Simulation summary

With r2SCAN, we obtain for B4 Mg1 Ti1 [P6/mmm] an interband ε2 at 0.5 eV of 12, an interband ε2 at 0.75 eV of 12, an interband ε2 at 1 eV of 19, an interband ε2 at 1.25 eV of 19, an interband ε2 at 1.5 eV of 18 and an interband ε2 at 2 eV of 11.
With r2SCAN, we obtain for B1 Cu2 Se4 Sr1 [I-42m] a DOS(EF) of 0.52 per eV per atom.
With r2SCAN, we obtain for Ag3 Ga3 Sn1 [P6_3/mmc] a plasma frequency of 6.09 eV, a Fermi velocity vF (rms) of 8.80 ×10⁵ m/s, a product of resistivity and mean free path of 12.7 ×10⁻¹⁶ Ω m², a lowest Drude plasma frequency of 5.66 eV, a ħω_p (max) of 6.87 eV and a figure of merit ρλ along the optimal transport axis of 9.94 ×10⁻¹⁶ Ω m².
With r2SCAN+U, we obtain for Al1 Cr1 In2 O6 [R3] a net spin moment of 0.30 μB/atom.